Calculated properties

* amorphous InGaZnO₄ quenched at 270 K/ps, Ga atom (bonded to 4 O; 3.79 Å from the defect) at an O vacancy holding one H (charge -1; as H on metal; the missing O was bonded to 2 In, 1 Ga and 1 Zn; nearest metals Ga at 1.8 Å, Zn at 1.9 Å, In at 2.3 Å, In at 3.5 Å and In at 3.6 Å): r2SCAN (remark: not checked against measurements; a learned potential made the glass; metals trap two of the electrons, and in HSE06 such forms are almost never as stable as charge +1; includes a lasting rearrangement of the glass; without the cell's charged background, about 0.2 eV higher per unit of positive charge; with the core hole its sign may differ) Ga 1s binding energy shift in the initial-state approximation, relative to the Ga mean in the pristine film -0.01 eV, initial-state Ga 1s core-level binding energy shift relative to the same atom in the defect-free structure 0.06 eV